First-principles data

EtOH adsorbed on bare NiO(100), coverage 0.73 per nm², intact by r2SCAN+rVV10 (remark: not checked against measurements; no Hubbard U) -> adsorption energy (negative if bound) -0.96 eV
Ir(Me-amd)(CO)2 adsorbed on Ir(111) precovered with 7.4 O per nm², 1.61 nm² cell, Me-amd: N,N'-dimethylacetamidinate by rev-vdW-DF2 (remark: this method missed its lab check on clean surfaces) -> adsorption energy E_ads (negative = bound) -2.26 eV, ΔΔE_ads vs. clean surface (positive = weaker binding) 1.12 eV
Zr(NMe2)4 adsorbed on β-Si3N4(0001) with 6.0 OH and 6.0 NH per nm², coverage 0.67 per nm², intact by ωB97M-V//r2SCAN+rVV10 (remark: not checked against measurements; the surface is metastable, as it has a lower form; at best metastable, as a reacted form is lower in r2SCAN+rVV10) -> adsorption energy (negative if bound) -1.08 eV
CH₃ adsorbed on the N(CH₃)₂-precovered Si-terminated NbSi₂(101̄2) surface (3.9 N(CH₃)₂/nm²), 1.53 nm² cell by rev-vdW-DF2 (remark: this method missed its lab check on clean surfaces) -> adsorption energy E_ads (negative = bound) -2.19 eV, ΔΔE_ads vs. clean surface (positive = weaker binding) 0.36 eV
GaEt3 adsorbed on α-cristobalite SiO2(101) with 4.9 F per nm², coverage 0.61 per nm², intact by ωB97M-V//r2SCAN+rVV10 (remark: not checked against measurements) -> adsorption energy (negative if bound) -0.63 eV
TDMAH/GaP(110) (clean surface), coverage 0.80 per nm², intact by r2SCAN+rVV10 (remark: this method missed its lab check) -> adsorption energy (negative if bound) -2.41 eV
Rh(Me-amd)(CO)2 adsorbed on Rh(111) precovered with 6.4 CH3 per nm², 1.57 nm² cell, Me-amd: N,N'-dimethylacetamidinate by optB88-vdW//rev-vdW-DF2 (remark: the same calculation in rev-vdW-DF2 missed its lab check on clean surfaces) -> adsorption energy E_ads (negative = bound) -2.66 eV
Ti(CH3)Cl3 adsorbed on Al-terminated γ-TiAl(110) precovered with 17.5 Al per nm², 1.37 nm² cell by rev-vdW-DF2 (remark: this method missed its lab check on clean surfaces) -> adsorption energy E_ads (negative = bound) -0.46 eV
TiF₄/monoclinic HfO₂(1̄11) adsorption system, bare surface, coverage 0.76 per nm², intact by ωB97M-V//r2SCAN+rVV10 (remark: not checked against measurements) -> adsorption energy (negative if bound) -3.08 eV
SiH4 adsorbed on Ru/Si-terminated CsCl-type RuSi(110) precovered with 6.2 CO per nm², 0.97 nm² cell by r2SCAN+rVV10//rev-vdW-DF2 (remark: the same calculation in rev-vdW-DF2 missed its lab check on clean surfaces; it may split as it lands) -> adsorption energy E_ads (negative = bound) -1.19 eV
CH₃CH₂OH adsorbed on Mo(110) already carrying 8.9 Cl adatoms per square nanometre, 1.12 nm² cell by optB88-vdW//rev-vdW-DF2 (remark: the same calculation in rev-vdW-DF2 missed its lab check on clean surfaces) -> adsorption energy E_ads (negative = bound) -0.34 eV
O3 adsorbed on zinc-blende ZnS(110), with one H2S for each top Zn, a third of them split into SH and H, coverage 0.82 per nm², intact by HSE06-D3//r2SCAN+rVV10 (remark: not checked against measurements; at best metastable, as a reacted form is lower in r2SCAN+rVV10) -> adsorption energy (negative if bound) -0.19 eV
MoCl₄* on Mo₃Si(110) (Si-terminated) with 14.8 H per nm² pre-adsorbed, 1.35 nm² cell by r2SCAN+rVV10//rev-vdW-DF2 (remark: the same calculation in rev-vdW-DF2 missed its lab check on clean surfaces; an adsorbed state may be short-lived) -> adsorption energy E_ads (negative = bound) -3.05 eV
SiH2(NEt2)2 adsorbed on fluorinated rutile TiO2(110), with 5.2 terminal F and 5.2 bridging F per nm², coverage 0.65 per nm², intact by r2SCAN+rVV10 (remark: not checked against measurements; the gap nearly closes, so it's sensitive to the cell and method; depends on the slab's thickness; the surface is metastable, as it has a lower form; at best metastable, as a reacted form is lower in r2SCAN+rVV10) -> adsorption energy (negative if bound) -1.33 eV
N₂ on the Ru(0001) surface at a trimethylenemethane precoverage of 2.9 nm⁻², 1.02 nm² cell, tmm: trimethylenemethane by RPBE//rev-vdW-DF2 (remark: the same calculation in rev-vdW-DF2 missed its lab check on clean surfaces) -> adsorption energy E_ads (negative = bound) 0.45 eV, ΔΔE_ads vs. clean surface (positive = weaker binding) 0.76 eV
SiH₄ adsorbed at 1.3 iPr-amd nm⁻² precoverage on the Si-terminated CoSi₂(111) surface, 1.49 nm² cell, iPr-amd: N,N'-diisopropylacetamidinate by r2SCAN+rVV10//rev-vdW-DF2 (remark: the same calculation in rev-vdW-DF2 missed its lab check on clean surfaces) -> adsorption energy E_ads (negative = bound) -0.24 eV
CH₂CHCHCO on Al/Ru-terminated RuAl(110) by RPBE//rev-vdW-DF2 (remark: the same calculation in rev-vdW-DF2 missed its lab check) -> adsorption energy E_ads (negative = bound) -1.33 eV, ΔEf (vs. CH₄(g), H₂O(g), H₂(g)) 5.39 eV
SiHCl₃ on the bare GaAs(110) surface, coverage 0.74 per nm², intact by ωB97M-V//r2SCAN+rVV10 (remark: the same calculation in r2SCAN+rVV10 missed its lab check; at best metastable, as a reacted form is lower in r2SCAN+rVV10) -> adsorption energy (negative if bound) -0.60 eV
SiHCl3 adsorbed on Si-terminated IrSi(011) (axes b < a < c) precovered with 7.6 Cl per nm², 1.57 nm² cell by optB88-vdW//rev-vdW-DF2 (remark: the same calculation in rev-vdW-DF2 missed its lab check on clean surfaces) -> adsorption energy E_ads (negative = bound) -0.45 eV, ΔΔE_ads vs. clean surface (positive = weaker binding) 0.09 eV
HCl adsorbed on Al-terminated Al3Ti(110) precovered with 11.4 Cl per nm², 1.4 nm² cell by r2SCAN+rVV10//rev-vdW-DF2 (remark: the same calculation in rev-vdW-DF2 missed its lab check on clean surfaces; the surface itself rearranges; the layer rearranges into a lower form than its reference; an adsorbed state may be short-lived; the layer has a lower arrangement that the search missed; may include a further rebuilding of the surface) -> adsorption energy E_ads (negative = bound) -0.27 eV, ΔΔE_ads vs. clean surface (positive = weaker binding) -0.03 eV
HNMe2 adsorbed on a free monolayer of MoSe2, coverage 0.66 per nm², intact by r2SCAN+rVV10 (remark: not checked against measurements) -> adsorption energy (negative if bound) -0.38 eV
Hf(NMe2)4 adsorbed on Pt(111), with a quarter layer of O in fcc hollows (2×2), coverage 0.94 per nm², intact by rev-vdW-DF2 (remark: not checked against measurements; partly dissociated, with a bond stretched by over 18%; at best metastable, as a reacted form is lower in r2SCAN+rVV10; a bond of the surface opens) -> adsorption energy (negative if bound) -2.68 eV
Sn(NMe2)4 adsorbed on bare Pd(111), coverage 0.95 per nm², intact by vdW-DF2 (remark: the same calculation in r2SCAN+rVV10 missed its lab check; partly dissociated, with a bond stretched by over 18%) -> adsorption energy (negative if bound) -2.53 eV
Al(iPr-amd)Cl2 adsorbed on Al/Cu-terminated θ-CuAl2(101), iPr-amd: N,N'-diisopropylacetamidinate by rev-vdW-DF2 (remark: this method missed its lab check) -> adsorption energy E_ads (negative = bound) -1.13 eV, formation energy relative to Al(s), CH₄(g), NH₃(g), HCl(g) and H₂(g) 1.89 eV
Al(CH₃)₂Cl on Al/Co-terminated CoAl(110) at an initial Al adatom coverage of 14.3 × 10¹⁴ cm⁻², 0.91 nm² cell by rev-vdW-DF2 (remark: this method missed its lab check on clean surfaces; it may split as it lands) -> adsorption energy E_ads (negative = bound) -1.64 eV
SiMe3Cl adsorbed on GaN(10-10), with one NH2 on each top Ga and one H on each top N, coverage 1.01 per nm², intact by HSE06-D3//r2SCAN+rVV10 (remark: not checked against measurements) -> adsorption energy (negative if bound) -0.51 eV
ZrCp(NMe2)3 adsorbed on Ge(100)-(2×1), with one H on each dimer atom, coverage 0.78 per nm², intact by rev-vdW-DF2//r2SCAN+rVV10 (remark: not checked against measurements; at best metastable, as a reacted form is lower in r2SCAN+rVV10) -> adsorption energy (negative if bound) -0.61 eV
hexafluorobutadiene adsorbed on bare In0.5Ga0.5As(110), coverage 0.69 per nm², intact by RPBE-D3//r2SCAN+rVV10 (remark: the same calculation in r2SCAN+rVV10 missed its lab check; the alloy is an ordered stand-in) -> adsorption energy (negative if bound) -0.78 eV
WF6 adsorbed on bare rutile GeO2(110), coverage 0.93 per nm², intact by HSE06-D3//r2SCAN+rVV10 (remark: not checked against measurements; partly dissociated, with a bond stretched by over 18%; depends on the slab's thickness) -> adsorption energy (negative if bound) -0.87 eV
octafluorocyclobutane adsorbed on θ-TaN(0001), with a full layer of NH in the places of the next N, coverage 1.12 per nm², intact by r2SCAN+rVV10 (remark: not checked against measurements; an idealized termination) -> adsorption energy (negative if bound) -0.38 eV
GaMe3 adsorbed on hydroxylated α-Al2O3(0001), with 5.1 terminal OH and 5.1 bridging OH per nm², coverage 0.73 per nm², intact by r2SCAN+rVV10 (remark: not checked against measurements) -> adsorption energy (negative if bound) -1.00 eV
SiH2(NHtBu)2 adsorbed on a free monolayer of MoS2, with one top S in 16 missing, coverage 0.72 per nm², intact by HSE06-D3//r2SCAN+rVV10 (remark: not checked against measurements) -> adsorption energy (negative if bound) -0.99 eV